Computed values

Q: What does r²SCAN give for triclinic HgSc2SeTe3 (space group P1)?
A: The lattice parameter along the a axis is 6.216 Å, the b lattice parameter is 6.342 Å, the length of lattice vector c is 7.684 Å, the ρ is 5.034 g cm⁻³ and the mean NN distance is 2.698 Å.

Q: What does WC give for trigonal B$_{5}$AlN$_{4}$As$_{2}$ (space group P3m1) (remark: doubtful: it includes the strain energy of another functional's geometry)?
A: The E$_{f}$ is -0.44 eV per atom.

Q: What does PBEsol+DMFT give for tetragonal MgMnCo$_{2}$ (space group P4/mmm) (ε$_{biax}$ = -0.75% in the (001) plane)?
A: The maximum dynamically screened moment of a d shell in the paramagnetic state is 2.772 μ_B and the largest instantaneous d-shell magnetic moment is 3.133 μ_B.

Q: What does PET-MAD-S 1.6 (machine-learned potential) give for monoclinic ordered Si$_{1.5}$Ge$_{0.5}$C$_{3}$ (space group Cm) (ε$_{biax}$ = +0.75% in the (100) plane)?
A: The volume is 10.2 Å^3/atom.

Q: What does HSE06 give for tetragonal FeRh$_{3}$Al$_{2}$ (space group P4/mmm) (under uniaxial strain of +3% in the [100] direction)?
A: The computed E$_{gap}$ is 0.00 eV.

Q: What does LDA give for orthorhombic Y$_{2}$AgSi (space group Amm2)?
A: The DOS near E$_{F}$ (about ±0.2 eV) is 0.821 states/eV per atom, the avg. Fermi velocity v$_{F}$ is 2.477 10⁵ m/s, the free-carrier plasma energy averaged over all directions is 2.401 eV and the bulk resistivity × MFP, directional mean is 27.54 10⁻¹⁶ Ω m².

Task: estimate the LDA result for Bi3SbSe2Te4 (space group R3m).
Answer: hole effective mass (harmonic mean over directions) 0.296 mₑ

Task: estimate the r²SCAN+rVV10 result for cubic FeTaF$_{6}$ (space group Fm-3m) (under uniaxial strain of +2% in the [001] direction).
Answer: magnetic moment per atom 0.38 μB/atom

Task: estimate the HSE06 result for Ti$_{2}$CSi MAX phase (ε$_{biax}$ = +1% in the (0001) plane).
Answer: computed E$_{gap}$ 0.00 eV

Q: What does MS2 give for tetragonal Sr$_{2}$SH$_{2}$ (space group I4/mmm)?
A: The computed smallest valence-to-conduction band gap at the same k-point is 3.068 eV.

Q: What does MS1 give for rhombohedral SnPbTe$_{2}$ (space group R-3m)?
A: The volume is 32.8 Å^3/atom.

Task: estimate the LDA result for cubic Fr$_{2}$KLuI$_{6}$ (space group Fm-3m) (remark: without LO-TO splitting).
Answer: highest phonon wavenumber at q = 0 (without LO–TO splitting) 170 cm⁻¹